KB2PO6 (space group P21) | HSE06 hybrid DFT | calculated energy band gap 7.8 eV
ScInF₆ (space group #148) | r²SCAN0 | calculated energy band gap 9.8 eV